First-principles data

- cinnabar-type HgSe, under an applied pressure of 0.5 GPa: r2SCAN+D3(BJ) dilatation ΔV/V -1.962 %
- Cs2LiFeC6N6 (Fm-3m): MS1 total magnetic moment per atom 0.06 μB/atom
- ordered In0.5Ga0.5P0.5As0.5 (Cm), +3% [001] uniaxial strain, lateral dimensions fixed: DFT (r2SCAN) E_strain 8.145 meV/atom, σ (uniaxial, tension positive) 3.545 GPa
- ordered La2Fe2Al0.5Ga0.5 (C2): PET-OMat-S (machine-learned potential) (remark: without LO-TO splitting) maximum zone-center phonon frequency (no LO-TO splitting) 250 cm^-1
- ordered In0.5Ga0.5P (P3m1), biaxial ε∥ = +1.5%, (0001) plane: DFT (r2SCAN) lattice parameter along the a axis 4.061 Å, lattice parameter c 6.580 Å, ρ 4.357 g/cm^3, mean nearest-neighbor separation 2.427 Å, minimum first-shell distance around In 2.520 Å, d_max from In to its first coordination shell 2.562 Å
- Pt-Cu compound Pt2Cu3 (I4/mmm): DFT (LDA) volume per atom 12.5 Å3/atom
- Sr3Al3Ge2TaO14 (P321), using the Sr3Ga3Ge2TaO14 cell parameters: r2SCAN-L (remark: doubtful) hole eff. mass (directional harmonic avg.) 3.078 m_e
- PtGe6S2Se5 (C2/m): DFT-PBEsol lattice parameter along the a axis 12.97 Å, cell length b 3.815 Å, lattice parameter c 11.85 Å, ρ 6.258 g/cm^3, mean nearest-neighbor separation 2.556 Å, ∠(a, c) of the conventional cell 99.48 °